DFT-PBEsol gives cubic CrGa (P2₁3, No. 198) (remark: not the ground state; doubtful) a density ρ of 7.743 g/cm3, a mean nearest-neighbour distance of 2.397 angstrom, a lattice constant a of 4.709 angstrom and a mean Ga-site bond distance (CN = 13) of 2.701 angstrom.
r2SCAN+rVV10 predicts that trigonal Ti₂Ru (P3̄m1, No. 164) has a heat of formation of -0.54 eV per atom.
DFT-HSE06 predicts that orthorhombic Mg₂Zn₃S₂Se₃ (Imm2, No. 44) (-1% biaxial strain in the (010) plane) has a distance from magnesium to the furthest atom in its first coordination sphere of 2.541 angstrom and an ε⊥ (normal to the (010) plane) of 0.803 %.
PET-OMat-S+D3(BJ) (machine-learned potential) gives MgCd2SSe2 (Cm) a heat of formation of -0.83 eV per atom.
DFT (LDA) predicts that 2H-vanadium(IV) telluride (P6₃/mmc, No. 194) (on the lattice of TaTe2) has a mean density of states in a window of roughly ±0.2 eV centred on EF of 0.623 states/eV per atom, a spin polarization near the Fermi level of -34.93 % and a maximum site-projected spin moment of 0.768 μB.
TASK predicts that rhombohedral Sr₂AsI (R3̄m, No. 166) has a directionally averaged hole effective mass (harmonic mean) of 0.955 m0.
SevenNet-l3i5 (machine-learned potential) predicts that rhombohedral Co₂Ru₂Ni₃ (R3m, No. 160) has a bulk modulus of 192 GPa.
EAM (force field) gives orthorhombic FeCo₇ (Pmmm, No. 47) an average volume per atom of 11.2 Å3/atom.
rSCAN predicts that rhombohedral LaLuSbBi (R3m, No. 160) has a mean density of states in a window of roughly ±0.2 eV centred on EF of 0.120 states/eV per atom.
DFT-r2SCAN predicts that CrRu3 (Pmm2) has an average volume per atom of 13.1 Å3/atom.
PET-MAD-S 1.6 (machine-learned potential) predicts that tetragonal LaPtAuCd₂ (P4/nmm, No. 129) has a shear modulus (VRH average) of 25.13 GPa, an aggregate Young's modulus Y (VRH) of 68.46 GPa, a single-crystal elastic constant C11 of 106.7 GPa, a single-crystal elastic constant C12 of 78.28 GPa, a single-crystal elastic constant C13 of 64.60 GPa and a single-crystal elastic constant C33 of 117.5 GPa.
DFT-PBEsol predicts that La4Ni3O8 (I4/mmm) (at 4 GPa) has a mean density of states in a window of roughly ±0.4 eV centred on EF of 0.310 states/eV per atom.
PET-OMat-S (machine-learned potential) predicts that hexagonal HfCuSi (P6₃/mmc, No. 194) has a single-crystal elastic constant C44 of 100.1 GPa, a Poisson's ratio (Voigt–Reuss–Hill average) of 0.272, a vL (polycrystal) of 4.969 km/s, a shear sound speed (polycrystalline) of 2.780 km/s and a ΘD (elastic) of 369.0 K.
DFT-HSE06 gives tetragonal InPd₆Te (P4/mmm, No. 123) (+1% uniaxial strain along [110]) a calculated bandgap of 0.00 eV.
DFT (LDA) predicts that rhombohedral AgBiSe2 (R-3m) (at 3 GPa) has a strong optical absorption onset E_onset at 10 μm⁻¹ of 1.240 eV, a power reflection coefficient at 589 nm of 67.05 %, an index of refraction at 589 nm of 6.048, an extinction coefficient at 589 nm of 4.874, an index of refraction at 193 nm of 1.092 and an extinction coefficient at 193 nm of 1.476.
MS2 gives cubic ZrZn₂ (Fd3̄m, No. 227) (on the lattice of ZrCo2) a mean density of states in a window of roughly ±0.2 eV centred on EF of 1.015 states/eV per atom.
MACE-MPA-0+D3(BJ) (machine-learned potential) gives monoclinic SnPtSSe₃ (Pm, No. 6) a shear modulus (VRH average) of 21.11 GPa, an aggregate Young's modulus Y (VRH) of 54.38 GPa and a Poisson's ratio (Voigt–Reuss–Hill average) of 0.288.
r2SCAN+D3(BJ) predicts that C6H7N3O3 (P21/c) (-0.8% biaxial strain in the (001) plane) (remark: doubtful) has an effective mass of electrons of 3.84 m0.
DFT-HSE06 predicts that monoclinic Fe₃Au₅ (P2/m, No. 10) (remark: not the ground state) has a calculated bandgap of 0.00 eV.
DFT-PBEsol predicts that rhombohedral Al₇PAs₄Sb₂ (R3m, No. 160) (remark: doubtful: the gap is so narrow that the bands may be inverted) has a directionally averaged hole effective mass (harmonic mean) of 0.281 m0.
r2SCAN+SOC predicts that tetragonal CdCu₈ (I4/mmm, No. 139) has an average volume per atom of 12.4 Å3/atom.
DFT-HSE06 predicts that D019 Fe3Ge (P63/mmc) has a calculated bandgap of 0.00 eV.
DFT (LDA) predicts that monoclinic Sr₂RhZn (P2₁/m, No. 11) has a mean density of states in a window of roughly ±0.2 eV centred on EF of 0.468 states/eV per atom.
SevenNet-l3i5 (machine-learned potential) gives rhombohedral Hg₂Zn₃Se₄Te (R3m, No. 160) (remark: without LO-TO splitting) an ω_max(Γ) of 200 cm^-1.
BEEF-vdW gives tetragonal EuMg₂Ag₄ (I4/mmm, No. 139) a mean density of states in a window of roughly ±0.2 eV centred on EF of 0.588 states/eV per atom, a spin polarization near the Fermi level of 44.14 % and a maximum site-projected spin moment of 6.610 μB.
HSE06+D3 predicts that monoclinic SnPt₂S₂Se₄ (Cm, No. 8) has an average volume per atom of 22.2 Å3/atom.
DFT-PBEsol predicts that tetragonal Zr₅Pt₄Au (P4/mmm, No. 123) has a mean density of states in a window of roughly ±0.2 eV centred on EF of 0.891 states/eV per atom.
SCAN+rVV10 gives rhombohedral SrNiBr₆ (R3̄, No. 148) a heat of formation of -1.19 eV per atom.
DFT-r2SCAN gives monoclinic Cu₂ZnSiSe₂Te₂ (C2, No. 5) an effective mass of electrons of 0.11 m0.
MACE-MPA-0+D3(BJ) (machine-learned potential) predicts that In4Bi2Se9 (P-1) has an average volume per atom of 26.2 Å3/atom.
DFT (LDA) predicts that KInI3 (R3) has a heat of formation of -1.15 eV per atom.
mBEEF gives hexagonal caesium nickel bromide (P6₃/mmc, No. 194) (remark: doubtful: it includes the strain energy of another functional's geometry) a heat of formation of -1.34 eV per atom.